| crystal | symmetry | system | functional | remark | result |
|---|---|---|---|---|---|
| Cu | Fm-3m | dilute Sn solute | r2SCAN | it replaces Cu | heat of solution with respect to the pure elemental solute 0.61 eV; enthalpy of solution at saturation 0.61 eV; ΔV 10.3 Å³ per solute atom; strongest solute–vacancy binding energy among neighboring sites 0.37 eV |
| orthorhombic MnCo5Al6 | #65 | (001) slab, terminated by half a layer of MnCo2, with 3 Al beneath | r2SCAN | - | isotropic surface stress f (tensile positive) 2.1 N/m |
| tetragonal Co2RuGa3 | #123 | neutral V(Co), Co-rich limit | r2SCAN | - | formation energy without structural relaxation 0.51 eV; Δμ_tot 1.1 μ_B |
| CaTi2O5 | Pbam | La on Ca's site | HSE06 | further charges may be stable | (+1/0) charge transition level above the VBM 3.79 eV; (+1/0) charge transition level below the CBM 0.50 eV |